Simulation summary

With r2SCAN meta-GGA, we obtain for an O atom (bonded to 1 Ga and 3 Zn; 3.70 Å from the defect) at an O vacancy (charge 0; the missing O was bonded to 1 Ga and 2 Zn; nearest metals Zn at 1.5 Å, Ga at 1.7 Å, Zn at 1.9 Å, Zn at 3.2 Å and Zn at 3.5 Å) in melt-quenched amorphous InGaZnO₄ (quench rate 3 K/ps) (remark: such values missed their lab check; a learned potential made the glass) a quadrupole coupling C_Q of ¹⁷O of 2.21 MHz and a field-gradient asymmetry η of 0.77.
With r2SCAN meta-GGA, we obtain for B on Ga's site at the perfect basal screw dislocation in GaN in P63mc (Burgers vector 1/3⟨11-20⟩, line along ⟨11-20⟩, core structure: shuffle set, in the middle of a six-membered ring, one defect per 12.7 Å of line) (remark: this method missed its lab check in Si) a binding energy to the dislocation (positive if they attract, charge 0) of 1.39 eV.
With PBE0-D3(BJ)//ωB97X-D3(BJ), we obtain for gaseous MoO2(acac)2 (name: bis(acetylacetonato)dioxomolybdenum) (remark: not checked against measurements) a vertical ionization energy of 8.55 eV, an adiabatic ionization energy of 8.06 eV, a vertical electron affinity of 0.78 eV, an adiabatic electron affinity of 1.24 eV and an anion vertical detachment energy of 1.82 eV.
With B3LYP-D4/C-PCM, we obtain for the first transition state in the aqueous cleavage of the Si-O bond of Si(CH3)2(OH)-OSi(OH)3 (a cluster model of a low-k organosilicate) by OH⁻ (3 further explicit waters, etchant at 1 mol/L, associative path; at this point: Si-O forms) a Si-O distance (bond to the leaving group) of 1.654 Å, a magnitude of the imaginary frequency of 156 cm-1, a Si-O distance (forming bond) of 2.387 Å and an angle between the forming bond and the bond to the leaving group of 79 degrees.
Calculations on (111) cleavage with S replacing Al atoms at the fracture plane in Al in Fm-3m (3.63 S per nm² or 1 per 4 primitive cells of the plane, neutral cell, cut between atomic planes 2.30 Å apart) with RPBE on rescaled r2SCAN geometries (remark: not checked against measurements) yield a relaxed work of separation (both faces together) of 0.714 J/m².
With HSE06 hybrid DFT, we obtain for Ag_Si-Hᵢ in Si (net spin 2 μB at charge 0 and 1 μB at charge -1) (remark: the spin is unsure) a mass-weighted displacement ΔQ between the charge states (0/-1) of 3.04 amu^½ Å and a largest displacement of an atom between the charge states (0/-1) of 0.36 Å.
With detailed balance with unit sticking on r2SCAN+rVV10//rev-vdW-DF2, we obtain for the MoO₂I/Mo(321) adsorption system (remark: the same calculation in rev-vdW-DF2 missed its lab check on binding energies; some starts fell apart, so it may be short-lived) a log10 of the desorption rate constant in s⁻¹ (200 °C) of -59.3, a log10 of the desorption rate constant in s⁻¹ (300 °C) of -45.7 and a log10 of the desorption rate constant in s⁻¹ (400 °C) of -36.1.
With r2SCAN molecular dynamics, we obtain for a recoil event initiated on the oxygen sublattice of HfO₂ (monoclinic baddeleyite structure, axes a < b < c, β = 99°, bonded to 3 Hf, 192-atom cell at 0 K, kicked along [0.79 -1 0.68], 33° from pointing at a bonded neighbour, on a line that passes 1.0 Å from the O atom 2.6 Å ahead) (remark: this method missed its lab check in oxides; from the kinematics of one head-on collision with a free atom) a minimum Xe ion energy to give the threshold recoil (for any lasting damage) of 73.3 eV and a minimum electron energy to give the threshold recoil (for any lasting damage) of 177 keV.
With r2SCAN+rVV10, we obtain for orthorhombic antipolar HfO₂ (space group No. 61, Pbca) containing bismuth on 6.25% of its cation sites and charge-balancing oxygen vacancies on 1.56% of its O sites (stress-free, one quasi-random Hf30Bi2O63 cell) an effective coordination number of Bi of 6.2, a mean bond length of Bi of 2.308 Å, an effective coordination number of Hf of 6.8, a mean bond length of Hf of 2.133 Å, an effective coordination number of O of 3.4 and a mean bond length of O of 2.137 Å.
With r2SCAN+rVV10, we obtain for MoOCl4 adsorbed on dried amorphous SiO2, with strained, exposed Si and 1.4 free OH per nm² (coverage 0.69 per nm², intact) (remark: one small patch, and a learned potential made the glass; the surface is metastable, as it has a lower form; at best metastable, as a reacted form is lower in r2SCAN+rVV10) a deformation energy of the surface of 1.30 eV, a deformation energy of the adsorbate of 0.67 eV, an interaction energy of the deformed adsorbate and surface of -2.85 eV, a nonlocal dispersion term of the adsorption energy of -0.40 eV, a zero-point energy change on adsorption of 0.03 eV and a highest harmonic wavenumber of the adsorbate of 1033 cm-1.
With r2SCAN meta-GGA, we obtain for an extra Zn atom in borosilicate glass with four B to 15 Si (charge +1, Fermi level at mid-gap, mean over cells' lowest sites) (remark: not checked against measurements; the glass is a bond-switching model) a solution energy (against bulk Zn) of 2.21 eV and a solution energy (against a free Zn atom) of 0.74 eV.
With HSE06+D3(BJ)//r2SCAN+rVV10, we obtain for Re6 cluster adsorbed on monolayer WSe₂ (lowest form found, unreacted with the surface) (remark: the same calculation in r2SCAN+rVV10 missed its lab check; rests on an intact structure that is metastable against reacting with the surface) a binding energy per atom against isolated adatoms (positive if bound) of 3.34 eV and an energy to split into adsorbed clusters of 4 and 2 atoms of 6.31 eV.
Calculations on F atom adsorbed on the clean Co(0001) surface (coverage 1.19 per nm²) with r2SCAN+rVV10 yield a shortest bond from adsorbate F to surface Co of 2.02 Å.
With DD-RSH-CAM, we obtain for Au_Ga in monoclinic Ga₂O₃ (on the 4i site with 6 O neighbours at a mean 2.00 Å) a highest stable charge of 2 e and a lowest stable charge of -2 e.
With r2SCAN+rVV10//rev-vdW-DF2, we obtain for the reaction Ru(cymene)(chd)(g) + 5 H2(g) → Ru(s) + 8 C2H4(g) (chd: 1,3-cyclohexadiene, cymene: p-cymene) (remark: this method missed its lab check, putting depositions too far uphill) an electronic reaction energy of 3.06 eV, a reaction free energy with each gas at 1 bar (200 °C) of 0.80 eV, a reaction free energy with each gas at 1 bar (300 °C) of 0.25 eV and a reaction free energy with each gas at 1 bar (400 °C) of -0.28 eV.
With DFT-LDA, we obtain for monoclinic (P21/c) HfO2 with La on 12.5% of the cation sites and Nb on 12.5% of the cation sites (stress-free, one quasi-random Hf24La4Nb4O64 cell) (remark: not checked against measurements) a shortest edge of the pseudocubic cell of 5.104 Å, a middle edge of the pseudocubic cell of 5.214 Å and a longest edge of the pseudocubic cell of 5.233 Å.
Calculations on the bond scission of adsorbed Al(CH₃)Br₂ that gives AlBr₂* and CH₃* on the Al-terminated (110) surface of Al₃Ti with optB88-vdW//rev-vdW-DF2 (remark: the same calculation in rev-vdW-DF2 missed its lab check) yield an activation barrier from the adsorbed reactant of 0.35 eV and an energy of the transition state relative to the gas-phase reactant of -1.50 eV.
With r2SCAN ΔSCF on r2SCAN+rVV10 geometries, we obtain for a W atom (in Cl4W; bonded to 4 Cl, and to Si and 2 Ni of the surface) of reacted WCl6 (split into Cl4W (on Ni and Si) and 2 × Cl (on Si)) on pristine NiSi(010) in the Pnma setting with b as the smallest lattice parameter (coverage 0.89 per nm²) (remark: its lab check passed, but had no case like this; the thin slab distorts; the surface is metastable, as it has a lower form; its calibration, in a metal, may not carry over; other products may be lower; less sure for a transition metal in a compound) a core-level W 4f7/2 binding energy (from the Fermi level, calibrated to one measured line) of 32.28 eV.
With r2SCAN with semicore states, we obtain for an O atom (bonded to 3 Ga at 1.84 to 2.11 Å) in amorphous indium gallium zinc oxide with an atomic ratio of In:Ga:Zn = 2:3:1 (defect-free, quenched sample 1) (remark: such values missed their lab check; a learned potential made the glass) a quadrupole coupling C_Q of ¹⁷O of 4.32 MHz.
With r2SCAN-D4/SMD//B3LYP-D4 with no outer waters, we obtain for the aqueous conversion of [Cu(OH)(H2O)5]⁺ (octahedral, doublet) to [Cu(OH)(H2O)3]⁺ (square planar, doublet) (balanced by liquid water) (remark: not checked against measurements) a standard Gibbs energy change at 25 °C of 15.1 kJ/mol.
With r2SCAN + T-matrix and Boltzmann transport, we obtain for In on B's site in cubic BAs in F-43m (neutral, 1e20 defects/cm³) (remark: this method missed its lab check) a lattice thermal conductivity at 300 K (with only the defect's mass change) of 148 W/(m K) and a lattice thermal conductivity at 300 K (with only the defect's force-constant change) of 174 W/(m K).
Calculations on Hᵢ-Oᵢ in bixbyite In₂O₃ in Ia-3 (charge 0, spin 1/2, about C1 symmetry) with PBEsol on HSE06 geometries (remark: this charge is never the stable one) yield a net spin on all the H atoms of 0.00 electrons, a net spin on all the In atoms of -0.01 electrons and a net spin on all the O atoms of 1.01 electrons.
With r2SCAN+rVV10, we obtain for one Kr atom in amorphous Si2N2O (at one cell's bottleneck, in a ring of 6 Si, 2 N and 4 O atoms, centred 1.98 Å from the nearest atom of the undisturbed glass, closest contact Kr to N 2.44 Å) (remark: a learned potential made the glass) a length of the hop over the barrier of 5.6 Å, a largest net move of an atom of the glass in the hop over the barrier of 0.3 Å, a barrier of that single hop from its shallower side (at coarser settings) of 2.22 eV and a barrier of that single hop from its deeper side (at coarser settings) of 5.37 eV.
Calculations on the gas-phase dissociative electron attachment e⁻ + HfOF → HfO + F⁻ with B2GP-PLYP-D3(BJ)//ωB97X-D3(BJ) (remark: not checked against measurements) yield a thermochemical threshold energy at 0 K of 2.43 eV.